According to SCAN, hexagonal VMoS2Se2 (space group #187) (under biaxial strain of +1.2% in the (0001) plane) has a largest spin moment on one atom of 1.111 μB.

At the LDA level, hexagonal RuMo (space group #187) (under biaxial strain of -3.6% in the (0001) plane) shows a density of states within about 0.2 eV of the Fermi level of 0.759 states/eV per atom and a mean Fermi velocity of 6.079 10⁵ m/s.

According to PBE+U, K4CoGe2O7 (space group P-1) has a formation energy of -1.96 eV/atom.

At the r2SCAN+D3(BJ) level, rhombohedral PI3 (space group #148) (at a pressure of 2 GPa) shows an electron effective mass of 0.51 m_e.

At the PBE level, tetragonal SnSi3 (space group #115) (under biaxial strain of +3% in the (001) plane) shows a strain normal to the (001) plane of -2.390 %.

According to PBE, IrPd2NiSi4 (space group Pm) has a density of states within about 0.2 eV of the Fermi level of 0.241 states/eV per atom.

At the PBEsol level, orthorhombic HfTaTi2Si4 (space group #47) (under biaxial strain of -1% in the (001) plane) shows a longest distance from Hf to its first shell of neighbours of 2.927 Å and a strain normal to the (001) plane of 1.020 %.

At the PBEsol level, tetragonal Zr4CP4 (space group #139) shows a volume of 23.6 Å³/atom.